Calculated properties

monoclinic HfO2, substitutional carbon impurity at the oxygen site complexed with the oxygen vacancy (C_{O}–V_{O}), charge -1, spin 1/2, on the O site with 4 Hf at a mean 2.20 Å and the O site with 3 Hf at a mean 2.08 Å, about C1 symmetry, nucleus: Hf with 5 O at 2.06 to 2.30 Å and 1 C at 2.09 Å, 3.43 Å from the atom with the most spin / PBEsol on HSE06 geometries (remark: hardly checked against measurements for such a metal; the orbital term is left out, and may be large; the isotropic part lacks core polarization) / isotropic hyperfine coupling constant of ¹⁷⁷Hf 27.1 MHz / ¹⁷⁷Hf dipolar HFC A_dip (A∥ = A_iso + 2A_dip) 5.84 MHz